We ran PET-OMat-S (machine-learned potential) on Cu12Al3Sn (P-6m2) and found that its bulk modulus is 124 GPa. When Cs2PdH4 (P42/mnm) is calculated with BLYP, the bulk modulus is 10 GPa. We ran PET-OMat-S (machine-learned potential) on Ni8B3C (P422, no. 89) and found that its bulk modulus is 249 GPa. We ran rVV10 on VCdI4 (C2/m) and found that its bulk modulus is 22 GPa. When IrV3Ti2 (R-3m, no. 166) is calculated with PET-MAD-S 1.6 (machine-learned potential), the bulk modulus is 165 GPa. When Ru2CaC2 (I4/mmm, no. 139) is calculated with PET-OMat-S (machine-learned potential), the bulk modulus is 107 GPa. We ran PET-OMAD-S (machine-learned potential) on ordered BaMgAgAl0.75Ga0.25 (R3m, no. 160) and found that its bulk modulus is 33 GPa. We ran rigid-ion Morse (force field) on Sc2Mg3SiO8 (Cm, no. 8) and found that its bulk modulus is 164 GPa. When Al2SnTe (I-42d) is calculated with MACE-MPA-0 (machine-learned potential), the bulk modulus is 45 GPa. We ran MACE-MPA-0 (machine-learned potential) on ordered LaZnSi0.5Ge0.5 (C2221, no. 20) and found that its bulk modulus is 68 GPa. We ran DFT-LDA on CaY2AlO (P4/mmm) and found that its bulk modulus is 86 GPa. We ran PET-OMAD-S (machine-learned potential) on CdGaSbSe (R3m) and found that its bulk modulus is 48 GPa. When PbSnTi2Ta4 (C2, no. 5) is calculated with SevenNet-0 (machine-learned potential), the bulk modulus is 152 GPa. When GaBSi4P2 (I-4) is calculated with r2SCAN meta-GGA, the bulk modulus is 103 GPa. We ran MACE-MPA-0 (machine-learned potential) on AlNiSc (P-62m, no. 189) and found that its bulk modulus is 100 GPa. We ran PET-MAD-S 1.6 (machine-learned potential) on TiSbTe (Immm, no. 71) and found that its bulk modulus is 73 GPa. We ran rVV10 on Sn3Br2I4 (P-3m1, no. 164) and found that its bulk modulus is 18 GPa. When Al2Se5 (Cc, no. 9) is calculated with PET-MAD-S 1.6+D3(BJ) (machine-learned potential), the bulk modulus is 21 GPa. When ordered Hf0.5Zr2.5Ru2 (P4/mmm, no. 123) is calculated with DFT (PBEsol), the bulk modulus is 167 GPa. We ran PET-MAD-S 1.6 (machine-learned potential) on Pb5SSe2Te2 (C2/m) and found that its bulk modulus is 45 GPa. We ran DFT (PBEsol) on Ta2NbSiC4 (P3m1) and found that its bulk modulus is 213 GPa. We ran MACE-MPA-0 (machine-learned potential) on CrVGe2O8 (Imm2, no. 44) and found that its bulk modulus is 195 GPa. We ran PET-OMat-S (machine-learned potential) on PdIrHf2 (Cmcm, no. 63) and found that its bulk modulus is 169 GPa. We ran rVV10 on LaH2Cl (R-3m) and found that its bulk modulus is 37 GPa.